compound; space group; method; remark; result
potassium copper arsenide K3Cu3As2; No. 166; DFT-r2SCAN; -; "mean Bader charge (K) 0.76 e; mean Bader charge (Cu) -0.04 e; mean Bader charge (As) -1.08 e"
MgIrIn intermetallic; No. 47; DFT-r2SCAN; -; "plasma frequency 6.36 eV; rms Fermi velocity 10.2 ×10⁵ m/s; resistivity times mean free path 12.7 ×10⁻¹⁶ Ω m²; lowest plasma frequency 5.44 eV; highest plasma frequency 7.42 eV; resistivity times mean free path along best axis 10.4 ×10⁻¹⁶ Ω m²"
Ba4Mg3Au; P4/mmm; DFT-r2SCAN; -; "mean Bader basin volume (Ba) 34.0 Å³; mean Bader basin volume (Mg) 44.7 Å³; mean Bader basin volume (Au) 41.0 Å³"
C32H28N10O4S2; No. 2; r²SCAN+rVV10; -; "electrons per atom (filled shells, N 2p) 3.6; band centre from the valence band top (filled shells, N 2p) -4.56 eV; electrons per atom (filled shells, S 3p) 1.5; band centre from the valence band top (filled shells, S 3p) -7.64 eV"
FeCo7 intermetallic; No. 71; DFT-r2SCAN; -; "width of hyperbolic range 0.00 eV; mean interband ε2 from 800 to 2500 nm 17"
hafnium ruthenium arsenide Hf6RuAs2; No. 189; DFT-r2SCAN; -; "reflectance (450 nm) 49 %; reflectance (550 nm) 51 %; reflectance (633 nm) 58 %; reflectance (650 nm) 59 %"
Sr2Ca2Zn intermetallic; No. 139; DFT-r2SCAN; -; "colour CIELAB (L*) 87; colour CIELAB (a*) -4; colour CIELAB (b*) 22; colour CIELAB (C*) 22"
Na2BaH4; Cmcm; r²SCAN+rVV10 shifted to the HSE06 gap; -; "refractive index at long wavelengths 1.80; electronic permittivity 3.24; refractive index at 589 nm 1.86; birefringence at long wavelengths 0.048; birefringence at 589 nm 0.052; Abbe number 17"
strontium calcium silicide Sr2Ca3Si4; No. 14; DFT-r2SCAN; -; "nearest neighbours (Si–Si) 2.37 Å; nearest neighbours (Ca–Si) 3.04 Å; nearest neighbours (Sr–Si) 3.24 Å"
Ba8Hf3Sb4O24; No. 139; DFT-r2SCAN; -; "elastic constant (C11) 266 GPa; elastic constant (C12) 79.1 GPa; elastic constant (C13) 79.8 GPa; elastic constant (C33) 257 GPa; elastic constant (C44) 86.7 GPa; elastic constant (C66) 88.2 GPa"
Zr3Nb2Ga3 intermetallic; No. 193; DFT-r2SCAN; -; bulk modulus 137 GPa
Zr2SnGeTe2; No. 115; DFT-r2SCAN; -; bulk modulus 91 GPa
AgSe2Cl; No. 14; r²SCAN+rVV10; -; "energy above hull 24 meV/atom; cohesive energy 2.78 eV/atom; density 5.04 g/cm³"
Y3NbO7; C2221; DFT-HSE06; -; "calculated least direct gap 4.66 eV; calculated band gap with spin-orbit coupling 4.41 eV"
barium cobalt iridium phosphide BaCoIrP2; No. 119; DFT-r2SCAN; metallic, and in good metals electrons carry most of the heat; "bulk over shear modulus 1.71; longitudinal sound speed 4.80 km/s; transverse sound speed 2.75 km/s; mean sound speed 3.05 km/s; Debye temperature 342 K; minimum lattice thermal conductivity 0.81 W/(m K)"
calcium copper nickel oxide CaCu3Ni4O12; No. 204; r²SCAN+U; -; "nearest neighbours (Cu–O) 1.85 Å; nearest neighbours (Ni–O) 1.92 Å; nearest neighbours (Ca–O) 2.55 Å"